1. amorphous GeO2, reaction Ge-O + H2 → Ge-H + H-O of one molecule with one Ge-O bond, at one 1.74 Å bond picked as typical, with the attacked Ge bonded to 4 O, and the leaving O to 2 Ge at an angle of 126° to the bond, at the transition state: r²SCAN+rVV10 (remark: a learned potential made the glass; reducing the cations instead may be far more favourable) Bader charge of the attacked Ge 2.41 e, Bader charge of the leaving O -1.22 e, Bader charge of the molecule's attacking H -0.34 e, Bader charge of the transferred H 0.45 e